Simulation summary

crystal; method; remark; harmonic free energy of adsorption at 10 Pa (200 °C) [eV]; harmonic free energy of adsorption at 10 Pa (300 °C) [eV]; harmonic free energy of adsorption at 10 Pa (400 °C) [eV]
MoBr3_ads on molybdenum (111); RPBE//rev-vdW-DF2; "the same calculation in rev-vdW-DF2 missed its lab check on binding energies; some starts fell apart, so it may be short-lived"; -4.15; -3.86; -3.57